Calculated properties

| Compound | Symmetry | Functional | r2SCANh band gap [eV] |
|---|---|---|---|
| CuMg30MnO32 | P4/mmm, No. 123 | r2SCANh | 1.45 |